Relaxed structures from a DFT study of Co substituting for Ru at the coincidence interface of RuAl(110) with Si-terminated 3C-SiC(111)

They can include metastable forms and reference structures, such as a clean host or a free molecule. Learned potentials proposed many of the starting structures, and made any amorphous part.

A slab (Al78C80CoRu77Si80, net moment 12.4 μB), relaxed in r2SCAN with the first 66 atoms held:
316
Lattice="-8.9482 8.4365 0 -5.9655 -12.6547 0 0 0 33.66" pbc="T T F"
Si -3.815 -3.89 14.043
Si -0.074 -0.059 14.044
Si -10.504 2.497 14.022
Si -5.266 -9.76 14.102
Si -7.515 -7.658 14.121
Si -4.512 -6.818 14.068
Si -9.772 -5.571 14.098
Si -6.78 -4.674 14.054
Si -11.979 -3.455 14.092
Si -9.026 -2.583 14.074
Si -6.049 -1.75 14.074
Si -3.044 -0.958 14.117
Si -11.249 -0.465 14.066
Si -8.294 0.38 14.081
Si -5.274 1.254 14.079
Si -2.323 2.077 14.072
Si -7.533 3.328 14.097
Si -4.564 4.195 14.066
Si -9.776 5.386 14.07
Si -6.815 6.277 14.053
C -4.012 -8.504 14.644
C -8.513 -4.281 14.636
C -10.742 -2.168 14.622
C -6.299 4.602 14.642
C -7.003 -9.369 14.675
C -9.242 -7.257 14.709
C -3.278 -5.556 14.661
C -11.516 -5.171 14.701
C -5.529 -3.414 14.696
C -2.553 -2.675 14.686
C -7.768 -1.312 14.749
C -4.812 -0.457 14.726
C -10.011 0.809 14.672
C -7.011 1.589 14.706
C -4.04 2.533 14.726
C -9.258 3.713 14.658
C -8.579 6.693 14.696
C -6.235 -6.356 14.803
C -13.73 -3.068 14.751
C -1.851 0.372 14.762
Ru -6.372 -0.106 16.366
Ru -6.388 -4.475 16.504
Ru -9.369 -4.341 16.546
Ru -3.488 -0.151 16.487
Ru -0.463 -0.214 16.475
Ru -9.481 -8.559 16.567
Ru -6.478 -8.618 16.611
Ru -12.351 -4.352 16.628
Ru -3.326 -4.41 16.563
Ru -9.439 -0.077 16.608
Al -11.008 1.851 16.601
Al -7.975 -6.51 16.725
Al -10.937 -6.439 16.668
Al -4.968 -2.362 16.663
Al -13.923 -2.303 16.742
Al -2.024 -2.256 16.685
Al -10.909 -2.214 16.676
Al -7.884 -2.237 16.699
Ru -12.575 -0.149 16.739
Al -7.847 1.945 16.654
Al -4.851 2.02 16.721
Ru -6.439 4.141 16.685
Al -7.944 6.161 16.658
Al -7.885 -10.7 16.758
Al -4.991 -6.472 16.762
Ru -9.382 3.953 16.754
Si -5.339 -9.701 6.505
Si -7.564 -7.611 6.519
Si -4.591 -6.765 6.51
Si -9.778 -5.511 6.52
Si -6.808 -4.667 6.52
Si -3.834 -3.812 6.504
Si -9.023 -2.555 6.515
Si -6.062 -1.706 6.511
Si -3.094 -0.866 6.514
Si -11.295 -0.419 6.507
Si -0.132 -0.043 6.514
Si -8.302 0.4 6.506
Si -5.321 1.242 6.514
Si -2.344 2.081 6.515
Si -10.543 2.509 6.501
Si -7.565 3.345 6.508
Si -4.574 4.192 6.519
Si -9.81 5.456 6.513
Si -6.839 6.285 6.515
Si -12.04 -3.395 6.853
C -7.062 -9.308 7.13
C -4.079 -8.464 7.121
C -9.297 -7.198 7.139
C -6.317 -6.359 7.139
C -3.331 -5.513 7.108
C -11.534 -5.098 7.105
C -8.546 -4.247 7.134
C -5.565 -3.402 7.125
C -13.781 -2.98 7.093
C -2.586 -2.558 7.128
C -10.78 -2.133 7.095
C -7.797 -1.291 7.132
C -4.82 -0.448 7.136
C -1.842 0.392 7.14
C -10.038 0.814 7.123
C -7.055 1.657 7.126
C -4.071 2.502 7.135
C -9.296 3.766 7.12
C -6.311 4.608 7.123
C -8.556 6.716 7.134
Si -7.054 -9.307 9.033
Si -4.072 -8.467 9.028
Si -9.287 -7.205 9.039
Si -6.307 -6.364 9.038
Si -3.326 -5.519 9.012
Si -8.535 -4.254 9.041
Si -5.557 -3.409 9.026
Si -2.583 -2.568 9.027
Si -7.787 -1.298 9.032
Si -4.814 -0.454 9.035
Si -1.84 0.384 9.039
Si -10.035 0.813 9.023
Si -7.051 1.653 9.027
Si -4.067 2.498 9.038
Si -9.293 3.757 9.021
Si -6.312 4.599 9.026
Si -8.555 6.704 9.038
Si -11.528 -5.102 9.067
Si -13.776 -2.983 9.06
Si -10.773 -2.138 9.063
C -6.555 -11.005 9.649
C -11.028 -6.79 9.648
C -5.056 -5.104 9.639
C -13.27 -4.681 9.648
C -2.078 -4.262 9.636
C -12.514 -1.73 9.646
C -9.524 -0.883 9.638
C -11.771 1.224 9.634
C -8.784 2.065 9.641
C -5.801 2.912 9.646
C -8.043 5.013 9.647
C -8.781 -8.895 9.661
C -5.801 -8.06 9.658
C -8.041 -5.947 9.662
C -10.274 -3.838 9.66
C -7.288 -2.992 9.652
C -4.313 -2.146 9.654
C -1.337 -1.307 9.659
C -6.545 -0.036 9.657
C -3.565 0.803 9.664
Si -5.048 -5.112 11.533
Si -2.075 -4.269 11.533
Si -9.524 -0.886 11.546
Si -11.764 1.212 11.535
Si -8.776 2.057 11.541
Si -5.797 2.916 11.546
Si -8.044 5.001 11.55
Si -6.544 -11.003 11.556
Si -8.778 -8.89 11.566
Si -5.79 -8.066 11.566
Si -11.029 -6.794 11.555
Si -8.032 -5.955 11.564
Si -13.264 -4.684 11.553
Si -10.27 -3.843 11.575
Si -7.284 -2.996 11.551
Si -4.31 -2.156 11.552
Si -12.502 -1.734 11.561
Si -1.335 -1.32 11.559
Si -6.543 -0.034 11.559
Si -3.561 0.801 11.565
C -3.81 -3.849 12.146
C -11.251 -0.473 12.144
C -10.515 2.471 12.134
C -5.283 -9.77 12.176
C -7.514 -7.635 12.196
C -4.548 -6.798 12.164
C -9.774 -5.544 12.182
C -6.776 -4.696 12.16
C -12.014 -3.436 12.172
C -9.008 -2.576 12.166
C -6.039 -1.73 12.176
C -3.068 -0.897 12.201
C -0.092 -0.046 12.161
C -8.276 0.367 12.167
C -5.286 1.23 12.178
C -2.311 2.06 12.176
C -7.527 3.307 12.17
C -4.55 4.177 12.154
C -9.775 5.423 12.16
C -6.809 6.278 12.155
Ru -6.447 -10.723 18.744
Al -7.958 -8.584 18.705
Ru -12.399 -6.478 18.74
Ru -3.459 -6.509 18.741
Ru -9.443 -6.445 18.729
Al -13.894 -4.378 18.742
Al -7.914 -4.36 18.678
Al -4.936 -4.38 18.677
Ru -9.408 -2.261 18.696
Ru -6.423 -2.257 18.672
Ru -12.409 -2.235 18.724
Ru -3.476 -2.239 18.696
Al -10.872 -0.157 18.746
Al -4.964 -0.154 18.697
Al -1.943 -0.174 18.727
Al -7.913 -0.147 18.705
Ru -3.438 1.927 18.742
Ru -9.437 1.998 18.668
Ru -6.419 1.952 18.694
Al -4.902 4.068 18.749
Ru -9.421 6.147 18.678
Al -5.021 -8.596 18.826
Ru -6.462 -6.478 18.764
Al -10.941 -4.346 18.761
Al -10.987 4.076 18.791
Al -7.885 4.071 18.831
Ru -9.411 -8.589 20.841
Al -7.943 -6.468 20.844
Ru -9.416 -4.359 20.835
Ru -6.438 -4.36 20.811
Ru -3.487 -4.372 20.84
Al -13.898 -2.262 20.848
Al -10.908 -2.255 20.83
Al -7.924 -2.253 20.816
Al -4.956 -2.253 20.826
Al -1.977 -2.268 20.812
Ru -3.46 -0.16 20.833
Ru -0.47 -0.168 20.835
Ru -9.411 -0.141 20.825
Ru -6.44 -0.148 20.817
Al -10.907 1.961 20.833
Al -7.934 1.964 20.815
Al -4.948 1.953 20.841
Ru -9.431 4.067 20.85
Al -7.922 6.165 20.842
Al -7.93 -10.717 20.86
Ru -6.474 -8.597 20.868
Al -10.922 -6.474 20.856
Al -4.955 -6.488 20.856
Ru -12.411 -4.37 20.853
Ru -12.4 -0.149 20.858
Ru -6.417 4.06 20.859
Ru -9.408 -6.476 22.946
Al -7.924 -4.364 22.937
Al -4.962 -4.373 22.948
Ru -9.422 -2.257 22.948
Ru -6.441 -2.258 22.948
Al -4.952 -0.153 22.938
Al -1.973 -0.151 22.942
Al -10.906 -0.15 22.942
Al -7.929 -0.15 22.937
Al -10.925 4.059 22.942
Ru -9.446 6.171 22.933
Ru -6.434 -10.703 22.963
Al -7.938 -8.595 22.97
Al -4.954 -8.589 22.951
Ru -12.406 -6.479 22.981
Ru -6.447 -6.48 22.964
Ru -3.458 -6.48 22.958
Al -13.899 -4.378 22.959
Al -10.911 -4.371 22.953
Ru -12.403 -2.262 22.956
Ru -3.461 -2.265 22.952
Ru -9.417 1.957 22.952
Ru -6.443 1.957 22.953
Ru -3.466 1.955 22.958
Al -7.927 4.07 22.952
Al -4.943 4.071 22.964
Al -10.837 -6.477 25.023
Ru -9.412 -4.357 25.039
Ru -6.441 -4.37 25.044
Ru -3.46 -4.37 25.04
Ru -12.406 -0.155 25.041
Ru -9.422 -0.153 25.04
Ru -3.464 -0.153 25.041
Ru -6.441 -0.149 25.037
Ru -0.485 -0.143 25.041
Ru -9.432 4.054 25.038
Al -8.013 6.176 25.016
Al -7.935 -10.698 25.058
Ru -9.421 -8.599 25.052
Ru -6.437 -8.592 25.053
Al -7.937 -6.48 25.076
Al -4.952 -6.48 25.063
Ru -12.405 -4.41 25.094
Al -13.893 -2.269 25.067
Al -10.916 -2.267 25.062
Al -7.926 -2.256 25.055
Al -4.952 -2.262 25.057
Al -1.966 -2.261 25.066
Al -10.918 1.952 25.057
Al -7.926 1.963 25.062
Al -4.957 1.963 25.063
Ru -6.444 4.11 25.097
Co -12.409 -6.481 26.989
Al -7.933 -8.58 27.137
Al -4.947 -8.592 27.133
Al -13.932 -4.363 27.132
Al -10.878 -4.359 27.131
Al -7.931 -4.371 27.132
Al -4.948 -4.372 27.126
Al -10.918 -0.16 27.126
Al -1.969 -0.159 27.128
Al -7.926 -0.149 27.125
Al -4.952 -0.149 27.127
Ru -9.431 1.95 27.15
Al -10.918 4.067 27.125
Al -7.972 4.054 27.131
Al -4.919 4.058 27.14
Ru -6.449 -10.694 27.157
Ru -9.446 -6.477 27.167
Ru -6.436 -6.477 27.16
Ru -3.456 -6.483 27.151
Ru -12.407 -2.266 27.157
Ru -9.414 -2.256 27.153
Ru -6.44 -2.26 27.152
Ru -3.464 -2.262 27.152
Ru -6.441 1.958 27.156
Ru -3.451 1.954 27.156
Ru -9.406 6.175 27.159

A slab (Al78C80CoRu77Si80, net moment 7.5 μB), relaxed in r2SCAN with the first 66 atoms held:
316
Lattice="-8.9482 8.4365 0 -5.9655 -12.6547 0 0 0 33.66" pbc="T T F"
Si -3.815 -3.89 14.043
Si -0.074 -0.059 14.044
Si -10.504 2.497 14.022
Si -5.266 -9.76 14.102
Si -7.515 -7.658 14.121
Si -4.512 -6.818 14.068
Si -9.772 -5.571 14.098
Si -6.78 -4.674 14.054
Si -11.979 -3.455 14.092
Si -9.026 -2.583 14.074
Si -6.049 -1.75 14.074
Si -3.044 -0.958 14.117
Si -11.249 -0.465 14.066
Si -8.294 0.38 14.081
Si -5.274 1.254 14.079
Si -2.323 2.077 14.072
Si -7.533 3.328 14.097
Si -4.564 4.195 14.066
Si -9.776 5.386 14.07
Si -6.815 6.277 14.053
C -4.012 -8.504 14.644
C -8.513 -4.281 14.636
C -10.742 -2.168 14.622
C -6.299 4.602 14.642
C -7.003 -9.369 14.675
C -9.242 -7.257 14.709
C -3.278 -5.556 14.661
C -11.516 -5.171 14.701
C -5.529 -3.414 14.696
C -2.553 -2.675 14.686
C -7.768 -1.312 14.749
C -4.812 -0.457 14.726
C -10.011 0.809 14.672
C -7.011 1.589 14.706
C -4.04 2.533 14.726
C -9.258 3.713 14.658
C -8.579 6.693 14.696
C -6.235 -6.356 14.803
C -13.73 -3.068 14.751
C -1.851 0.372 14.762
Ru -6.372 -0.106 16.366
Ru -6.388 -4.475 16.504
Ru -9.369 -4.341 16.546
Ru -3.488 -0.151 16.487
Ru -0.463 -0.214 16.475
Ru -9.481 -8.559 16.567
Ru -6.478 -8.618 16.611
Ru -12.351 -4.352 16.628
Ru -3.326 -4.41 16.563
Ru -9.439 -0.077 16.608
Al -11.008 1.851 16.601
Al -7.975 -6.51 16.725
Al -10.937 -6.439 16.668
Al -4.968 -2.362 16.663
Al -13.923 -2.303 16.742
Al -2.024 -2.256 16.685
Al -10.909 -2.214 16.676
Al -7.884 -2.237 16.699
Ru -12.575 -0.149 16.739
Al -7.847 1.945 16.654
Al -4.851 2.02 16.721
Ru -6.439 4.141 16.685
Al -7.944 6.161 16.658
Al -7.885 -10.7 16.758
Al -4.991 -6.472 16.762
Ru -9.382 3.953 16.754
Co -11.038 -6.785 4.824
Si -5.336 -9.7 6.511
Si -4.595 -6.766 6.514
Si -9.86 -5.605 6.483
Si -6.82 -4.677 6.5
Si -3.835 -3.816 6.497
Si -9.036 -2.563 6.5
Si -6.069 -1.705 6.502
Si -3.087 -0.866 6.505
Si -11.297 -0.42 6.511
Si -0.115 -0.037 6.497
Si -8.307 0.398 6.505
Si -5.328 1.253 6.494
Si -2.341 2.095 6.494
Si -10.542 2.51 6.503
Si -4.61 4.31 6.519
Si -9.796 5.454 6.49
Si -6.717 6.252 6.468
Si -7.59 -7.604 6.566
Si -7.549 3.364 6.557
Si -12.037 -3.403 6.89
C -7.059 -9.306 7.13
C -4.078 -8.462 7.126
C -6.319 -6.358 7.141
C -3.332 -5.514 7.107
C -8.585 -4.284 7.058
C -5.573 -3.406 7.11
C -13.778 -2.976 7.098
C -2.58 -2.56 7.114
C -10.783 -2.131 7.098
C -7.805 -1.299 7.124
C -4.818 -0.442 7.115
C -1.836 0.396 7.119
C -10.04 0.815 7.123
C -7.058 1.655 7.122
C -4.085 2.552 7.053
C -9.296 3.767 7.122
C -8.506 6.708 7.053
C -9.278 -7.204 7.247
C -11.538 -5.082 7.203
C -6.327 4.595 7.233
Si -7.055 -9.307 9.036
Si -4.073 -8.466 9.031
Si -6.309 -6.362 9.041
Si -3.326 -5.519 9.011
Si -8.55 -4.268 9.007
Si -5.56 -3.41 9.012
Si -2.58 -2.568 9.013
Si -7.79 -1.301 9.023
Si -4.814 -0.452 9.017
Si -1.837 0.386 9.019
Si -10.035 0.815 9.023
Si -7.048 1.653 9.027
Si -4.071 2.516 9.006
Si -9.292 3.76 9.024
Si -8.536 6.702 9
Si -9.283 -7.206 9.095
Si -11.529 -5.101 9.102
Si -13.776 -2.985 9.064
Si -10.771 -2.139 9.067
Si -6.316 4.598 9.081
C -6.556 -11.006 9.647
C -5.056 -5.102 9.637
C -2.079 -4.261 9.634
C -7.297 -3.001 9.629
C -4.313 -2.146 9.641
C -12.514 -1.73 9.649
C -1.326 -1.308 9.632
C -9.523 -0.881 9.638
C -3.566 0.813 9.635
C -11.771 1.225 9.636
C -8.782 2.066 9.642
C -8.78 -8.905 9.676
C -5.802 -8.058 9.66
C -11.028 -6.789 9.692
C -8.037 -5.939 9.677
C -13.276 -4.682 9.659
C -10.269 -3.836 9.671
C -6.544 -0.04 9.65
C -5.797 2.903 9.66
C -8.052 5.02 9.662
Si -5.048 -5.11 11.532
Si -2.076 -4.267 11.531
Si -7.287 -3 11.539
Si -4.31 -2.156 11.542
Si -1.331 -1.32 11.544
Si -9.522 -0.885 11.545
Si -3.562 0.804 11.55
Si -11.763 1.213 11.535
Si -8.775 2.059 11.541
Si -6.546 -11.004 11.554
Si -8.778 -8.897 11.573
Si -5.791 -8.066 11.566
Si -11.03 -6.793 11.576
Si -8.03 -5.949 11.571
Si -13.27 -4.686 11.556
Si -10.265 -3.841 11.579
Si -12.502 -1.735 11.562
Si -6.542 -0.037 11.554
Si -5.793 2.91 11.552
Si -8.05 5.006 11.556
C -3.81 -3.848 12.145
C -11.251 -0.473 12.145
C -10.515 2.472 12.134
C -5.284 -9.77 12.177
C -7.515 -7.635 12.198
C -4.548 -6.798 12.164
C -9.771 -5.541 12.193
C -6.774 -4.693 12.163
C -12.014 -3.437 12.173
C -9.005 -2.574 12.168
C -6.04 -1.734 12.169
C -3.067 -0.896 12.188
C -0.096 -0.045 12.163
C -8.274 0.367 12.167
C -5.285 1.224 12.18
C -2.312 2.056 12.178
C -7.526 3.309 12.171
C -4.549 4.174 12.164
C -9.78 5.426 12.162
C -6.812 6.279 12.165
Ru -6.447 -10.723 18.744
Al -7.959 -8.584 18.706
Ru -12.399 -6.478 18.74
Ru -3.458 -6.51 18.739
Ru -9.442 -6.444 18.729
Al -13.894 -4.378 18.744
Al -7.915 -4.359 18.678
Al -4.935 -4.379 18.677
Ru -9.409 -2.261 18.697
Ru -6.423 -2.256 18.671
Ru -12.409 -2.235 18.725
Ru -3.475 -2.238 18.696
Al -10.872 -0.157 18.746
Al -4.965 -0.154 18.697
Al -1.942 -0.173 18.728
Al -7.912 -0.147 18.704
Ru -3.438 1.927 18.743
Ru -9.437 1.999 18.668
Ru -6.419 1.954 18.695
Ru -9.421 6.147 18.678
Al -5.02 -8.595 18.827
Ru -6.463 -6.478 18.765
Al -10.941 -4.346 18.761
Al -10.986 4.077 18.791
Al -7.885 4.072 18.832
Al -4.901 4.069 18.75
Ru -9.411 -8.587 20.843
Al -7.949 -6.468 20.848
Ru -9.417 -4.357 20.836
Ru -6.438 -4.361 20.809
Ru -3.487 -4.369 20.839
Al -13.896 -2.261 20.849
Al -10.909 -2.254 20.833
Al -7.922 -2.252 20.815
Al -4.96 -2.252 20.821
Al -1.971 -2.267 20.815
Ru -3.459 -0.16 20.832
Ru -0.47 -0.167 20.837
Ru -9.411 -0.139 20.823
Ru -6.441 -0.144 20.817
Al -10.908 1.962 20.832
Al -7.933 1.965 20.818
Al -4.949 1.955 20.842
Al -7.922 6.166 20.841
Al -7.929 -10.715 20.857
Ru -6.474 -8.595 20.867
Al -10.921 -6.473 20.856
Al -4.95 -6.488 20.852
Ru -12.411 -4.37 20.855
Ru -12.399 -0.151 20.86
Ru -9.431 4.067 20.852
Ru -6.417 4.063 20.861
Al -4.954 -8.59 22.948
Al -7.924 -4.366 22.937
Al -4.962 -4.372 22.943
Ru -9.419 -2.257 22.948
Ru -6.441 -2.257 22.948
Ru -3.465 -2.263 22.94
Al -1.971 -0.152 22.941
Al -10.904 -0.15 22.942
Al -7.93 -0.147 22.936
Al -4.952 -0.149 22.935
Al -10.924 4.064 22.941
Ru -9.432 6.172 22.94
Ru -6.436 -10.703 22.959
Al -7.94 -8.592 22.969
Ru -12.406 -6.477 22.992
Ru -9.421 -6.475 22.954
Ru -6.443 -6.479 22.954
Ru -3.458 -6.479 22.958
Al -13.894 -4.377 22.962
Al -10.913 -4.371 22.956
Ru -12.401 -2.259 22.957
Ru -9.42 1.96 22.951
Ru -6.443 1.955 22.952
Ru -3.463 1.956 22.954
Al -7.924 4.072 22.954
Al -4.948 4.073 22.966
Ru -9.424 -8.581 25.048
Ru -6.44 -8.588 25.049
Al -7.927 -6.475 25.049
Ru -9.415 -4.368 25.038
Ru -6.437 -4.366 25.039
Ru -3.463 -4.371 25.035
Al -1.976 -2.262 25.037
Ru -12.409 -0.152 25.035
Ru -9.421 -0.151 25.042
Ru -3.461 -0.152 25.038
Ru -0.482 -0.157 25.037
Ru -6.436 -0.149 25.032
Ru -9.429 4.069 25.037
Al -7.935 -10.696 25.056
Al -10.895 -6.474 25.059
Al -4.956 -6.479 25.062
Ru -12.403 -4.374 25.103
Al -13.909 -2.258 25.063
Al -10.9 -2.254 25.064
Al -7.926 -2.256 25.06
Al -4.947 -2.26 25.056
Al -10.916 1.956 25.06
Al -7.94 1.954 25.062
Al -4.94 1.957 25.058
Ru -6.444 4.077 25.104
Al -7.956 6.177 25.051
Al -7.93 -8.597 27.13
Al -4.952 -8.59 27.128
Ru -9.388 -6.467 27.133
Al -4.948 -4.369 27.121
Al -13.962 -4.334 27.112
Al -10.844 -4.311 27.115
Al -7.917 -4.333 27.124
Ru -12.415 -2.282 27.146
Ru -3.446 -2.262 27.147
Al -10.936 -0.166 27.128
Al -7.907 -0.14 27.128
Al -4.946 -0.148 27.122
Al -1.973 -0.136 27.121
Ru -6.432 1.977 27.145
Al -10.93 4.031 27.117
Al -8.004 4.01 27.113
Al -4.891 4.036 27.118
Ru -9.465 6.17 27.123
Ru -6.454 -10.683 27.162
Ru -6.452 -6.473 27.156
Ru -3.474 -6.489 27.153
Ru -6.421 -2.251 27.155
Ru -9.399 -2.227 27.161
Ru -9.444 1.925 27.157
Ru -3.448 1.948 27.162
